Computed values

## α-cristobalite SiO2(101) with 4.9 single silanols per nm², surface O atom (bonded to Si, and to Hf of the adsorbate; 0.3 Å below the adsorbate-free surface's top heavy atom) beside the adsorbed product of the step Hf-O-H* + Sn(NMe2)4 → Hf-O-Sn(NMe2)3* + HNMe2 (earlier: HfCl4 binds at O-H and loses Cl as HCl, then H2O replaces the grafted group's Cl with OH, releasing HCl (three times)), coverage 0.61 per nm²
r2SCAN+rVV10 results
remark: the product may have lower forms
d(O–Si): 1.60 Å
d(O–Hf_ads): 1.96 Å